amorphous HfO2 surface with F at an areal density of 6.7 atoms/nm², Cl atom (in Cl5Si2; bonded to Si; one of 4 alike) of reacted Si2Cl6 (split into Cl5FSi2 (with F from the slab, on Hf) and Cl (on Hf)), adsorbate coverage of 0.84 per nm²; PBEsol ΔSCF on r2SCAN+rVV10 geometries (remark: not checked against measurements; one small patch, and a learned potential made the glass; the surface is metastable, as it has a lower form; other products may be lower); Cl 2p3/2 XPS chemical shift referenced to the Cl atom bonded to Si in the free Si2Cl6 molecule: -0.34 eV